Computed values

[RPBE ΔSCF on r²SCAN+rVV10 geometries] clean C54 TiSi2(001) surface, surface Ti atom (bonded to 2 H and 8 Si, and to B of the adsorbate; level with the adsorbate-free surface's top heavy atom) beside intact adsorbed B2H6, adsorbed at a surface density of 0.64 × 10¹⁴ per cm² (remark: its lab check passed, but had no case like this; the thin slab distorts; the surface is metastable, as it has a lower form; its calibration, in a metal, may not carry over; at best metastable, as a reacted form is lower): Ti 2p3/2 core-level binding energy (CLBE, Fermi-level reference, aligned to one measured peak) = 453.83 eV
[PBEsol ΔSCF on r²SCAN+rVV10 geometries] clean (100) surface of TiN, surface Ti atom (bonded to 5 N, and to N of the adsorbate; level with the adsorbate-free surface's top heavy atom; one of 3 alike) beside intact adsorbed Ta(NMe2)5, adsorbed at a surface density of 0.86 × 10¹⁴ per cm² (remark: its lab check passed, but had no case like this; its calibration, in a metal, may not carry over): Ti 2p3/2 core-level binding energy (CLBE, Fermi-level reference, aligned to one measured peak) = 454.90 eV